Calculated properties

dissociation of adsorbed Si$_3$H$_8$ into adsorbed SiH$_3$SiH$_2$ and SiH$_3$ on the Si-terminated NbSi$_2$(10$\bar{1}$2) surface; harmonic transition-state theory on optB88-vdW//rev-vdW-DF2 (remark: the same calculation in rev-vdW-DF2 missed its lab check on barriers; it probably has a faster way to split; no saddle was found on the path); log10(k$_f$/s⁻¹) at 200 °C: 13.0; log10(k$_f$/s⁻¹) at 300 °C: 13.1; log10(k$_f$/s⁻¹) at 400 °C: 13.1; log₁₀(k_−1/s⁻¹), reverse step, per site with θ = 1 for each reacting adsorbate, T = 300 °C: 5.2; log10 γ at 300 °C, γ = reaction probability per gas-surface collision: 0.0
reaction CH$_2$C(CH$_2$)CCH* → CH$_2$C(CH)CCH* + H* on Ru/Si-terminated CsCl-type RuSi(110); harmonic transition-state theory on RPBE//rev-vdW-DF2; log10(k$_f$/s⁻¹) at 200 °C: 7.4; log10(k$_f$/s⁻¹) at 300 °C: 8.5; log10(k$_f$/s⁻¹) at 400 °C: 9.3; log₁₀(k_−1/s⁻¹), reverse step, per site with θ = 1 for each reacting adsorbate, T = 300 °C: 11.6
reaction HiPr-amd* → iPr-amd* + H* on Ni/Si-terminated NiSi(111), HiPr-amd: N,N'-diisopropylacetamidine, iPr-amd: N,N'-diisopropylacetamidinate; harmonic transition-state theory on r2SCAN+rVV10//rev-vdW-DF2 (remark: the same calculation in rev-vdW-DF2 missed its lab check on barriers); log10(k$_f$/s⁻¹) at 200 °C: 8.2; log10(k$_f$/s⁻¹) at 300 °C: 9.0; log10(k$_f$/s⁻¹) at 400 °C: 9.7; log₁₀(k_−1/s⁻¹), reverse step, per site with θ = 1 for each reacting adsorbate, T = 300 °C: 3.8; log10 γ at 300 °C, γ = reaction probability per gas-surface collision: 0.0
bond scission of adsorbed CHICO that gives CICO* and H* on ruthenium (0001); harmonic transition-state theory on rev-vdW-DF2 (remark: this method missed its lab check on barriers; probably too high; only an estimate, as no saddle converged; further bonds break past the saddle); log10(k$_f$/s⁻¹) at 200 °C: -21.7; log10(k$_f$/s⁻¹) at 300 °C: -15.3; log10(k$_f$/s⁻¹) at 400 °C: -10.8; log10 γ at 300 °C, γ = reaction probability per gas-surface collision: -5.0
reaction H2* → 2 H* on Si-terminated HfSi(210) (axes b < c < a); harmonic transition-state theory on rev-vdW-DF2 (remark: this method missed its lab check on barriers); log10(k$_f$/s⁻¹) at 200 °C: 7.4; log10(k$_f$/s⁻¹) at 300 °C: 8.3; log10(k$_f$/s⁻¹) at 400 °C: 8.9; log₁₀(k_−1/s⁻¹), reverse step, per site with θ = 1 for each reacting adsorbate, T = 300 °C: 7.7; log10 γ at 300 °C, γ = reaction probability per gas-surface collision: -3.3
bond scission of adsorbed CHCHCHCCHCHC that gives CCHCHCCHCHC* and H* on rhodium (211); harmonic transition-state theory on optB88-vdW//rev-vdW-DF2 (remark: the same calculation in rev-vdW-DF2 missed its lab check on barriers); log10(k$_f$/s⁻¹) at 200 °C: 12.5; log10(k$_f$/s⁻¹) at 300 °C: 12.6; log10(k$_f$/s⁻¹) at 400 °C: 12.7; log₁₀(k_−1/s⁻¹), reverse step, per site with θ = 1 for each reacting adsorbate, T = 300 °C: 6.9
Pt(111)-mediated dissociation AlH(N(CH$_3$)$_3$)_ad → Al(N(CH$_3$)$_3$)_ad + H_ad; harmonic transition-state theory on RPBE//rev-vdW-DF2 (remark: a pose with a barely broken bond is lower; the saddle is mainly another motion than the bond's breaking); log10(k$_f$/s⁻¹) at 200 °C: 12.3; log10(k$_f$/s⁻¹) at 300 °C: 12.3; log10(k$_f$/s⁻¹) at 400 °C: 12.4
surface reaction AlHCl$_2$* → AlHCl* + Cl* on the Al-terminated γ-TiAl(110) surface; harmonic transition-state theory on RPBE//rev-vdW-DF2; log10(k$_f$/s⁻¹) at 200 °C: 9.0; log10(k$_f$/s⁻¹) at 300 °C: 9.7; log10(k$_f$/s⁻¹) at 400 °C: 10.1; log₁₀(k_−1/s⁻¹), reverse step, per site with θ = 1 for each reacting adsorbate, T = 300 °C: 11.3; log10 γ at 300 °C, γ = reaction probability per gas-surface collision: 0.0